DFT results

HfZr₂TaSe₈ (space group C2/m)
functional: r2SCAN+D3(BJ)-ATM
density of states within about 0.4 eV of the Fermi level: 0.292 states/eV per atom

Sr3Al2Sn4 (space group C2/m), (010) surface, 9.1 Å film
functional: r2SCAN
density of states within about 0.2 eV of the Fermi level: 0.294 states/eV per atom

Ti₂WCu(1 1 0) surface (space group P4/mmm), 4.5 Å slab
functional: r2SCAN
mean distance to the nearest neighbour: 2.529 Å
distance between the film's outermost nuclei: 2.227 Å
shortest distance between two atoms: 2.520 Å

LaTe₂S, two-dimensional (2D) nanosheet
functional: HISS
density of states within about 0.4 eV of the Fermi level: 0.135 states/eV per atom